According to SevenNet-l3i5 (machine-learned potential), TiVGe2Si2 [P2, no. 3] (2/2 superlattice) has an energy of formation of -0.38 eV per atom.
According to PBE+D3(BJ), a 2D sheet of MoSeTe (remark: doubtful) has an electron affinity of 4.11 eV.
According to DFT (PBEsol), CoNiP2 [P-3m1, no. 164] has a density of states within about 0.4 eV of the Fermi level of 0.591 states/eV per atom.
At the PBE+D3(BJ) level, PbSiC2 [P63mc] shows an energy of formation of 0.85 eV per atom.
According to DFT (PBE), ordered Cs0.5Rb0.5SnBr3 [P4/mmm, no. 123] (1/1 superlattice) has an elastic Debye temperature of 143.3 K.
According to PBE+D3(BJ), a 2D sheet of MnS2 (remark: not the ground state) has a work function of 5.68 eV.
At the PET-OMat-S (machine-learned potential) level, Pd4SnPbGe2 [Pm] (1 + 1 superlattice) shows an energy of formation of -0.41 eV per atom.
According to r2SCAN meta-GGA, InGaSb2 [P3m1] (3 + 3 superlattice) has a density of 5.542 g/cm³, a mean distance to the nearest neighbour of 2.727 Å, a lattice constant a of 4.474 Å, a lattice constant c of 22.20 Å, a mean distance from In to its 4 nearest neighbours of 2.799 Å and a mean distance from Ga to its 4 nearest neighbours of 2.706 Å.